Task: estimate the r2SCAN+U result for MnPtSnO6 [P42nm] (300 K).
Answer: κ_lat (a axis) 19 W/(m K), κph ∥ b 19 W/(m K) and lattice thermal conductivity along the c axis 24 W/(m K)

Q: What does r2SCAN+U give for ZnNiP4O12 [C2/c] (300 K)?
A: The κ_lat (a axis) is 2.1 W/(m K), the κph ∥ b is 2.7 W/(m K) and the lattice thermal conductivity along the c axis is 2.1 W/(m K).

Q: What does r2SCAN give for Sr2BN2I [P21/m] (600 K)?
A: The κph ∥ b is 1.7 W/(m K).

Q: What does r2SCAN+U give for cobalt metaphosphate (CoP2O6) [C2/c] (300 K)?
A: The lattice component of thermal conductivity (κl) is 2.2 W/(m K), the phonon thermal conductivity of the isotopically pure crystal is 2.2 W/(m K), the κph with boundary scattering for 100 nm grains is 1.8 W/(m K), the phonon thermal diffusivity is 1.0 mm²/s and the heat-capacity-weighted mean anharmonic linewidth relative to frequency (%) is 2.1.

Task: estimate the r2SCAN+U result for quadruple perovskite DyCu3Fe4O12 [Im-3] (300 K).
Answer: lattice component of thermal conductivity (κl) 3.1 W/(m K), κph with boundary scattering for 100 nm grains 2.5 W/(m K) and phonon thermal diffusivity 0.97 mm²/s

Q: What does r2SCAN give for Sr5V3O12Br [P63/m] (at 300 K)?
A: The lattice component of thermal conductivity (κl) is 1.1 W/(m K), the phonon thermal conductivity of the isotopically pure crystal is 1.1 W/(m K), the phonon thermal diffusivity is 0.53 mm²/s and the heat-capacity-weighted mean anharmonic linewidth relative to frequency (%) is 4.9.

Task: estimate the r2SCAN+U+rVV10 result for V(SO4)2 [C2/m] (at 300 K).
Answer: lattice component of thermal conductivity (κl) 3.7 W/(m K), phonon thermal conductivity of the isotopically pure crystal 3.7 W/(m K), κph with boundary scattering for 100 nm grains 3.2 W/(m K), phonon thermal diffusivity 1.7 mm²/s and heat-capacity-weighted mean anharmonic linewidth relative to frequency (%) 2.4

Task: estimate the r2SCAN+U+rVV10 result for Co(SO4)2 [C2/m] (300 K).
Answer: κ_lat (a axis) 1.5 W/(m K) and lattice thermal conductivity along the c axis 17 W/(m K)

Task: estimate the r2SCAN result for SrZr4(AsO4)6 [R-3] (300 K).
Answer: lattice component of thermal conductivity (κl) 1.0 W/(m K), phonon thermal conductivity of the isotopically pure crystal 1.0 W/(m K), κph with boundary scattering for 100 nm grains 1.0 W/(m K), phonon thermal diffusivity 0.56 mm²/s and heat-capacity-weighted mean anharmonic linewidth relative to frequency (%) 4.4

Task: estimate the r2SCAN result for barium selenate (BaSeO4) [I41/a] (300 K).
Answer: κ_lat (a axis) 1.7 W/(m K), κph ∥ b 1.7 W/(m K) and lattice thermal conductivity along the c axis 1.4 W/(m K)

Q: What does r2SCAN give for CaO3 [Aea2] (300 K)?
A: The κ_lat (a axis) is 3.9 W/(m K), the κph ∥ b is 4.2 W/(m K) and the lattice thermal conductivity along the c axis is 3.4 W/(m K).

Task: estimate the r2SCAN result for SnO(SO4) [C2/c] (at 300 K).
Answer: κ_lat (a axis) 3.1 W/(m K), κph ∥ b 2.0 W/(m K) and lattice thermal conductivity along the c axis 4.5 W/(m K)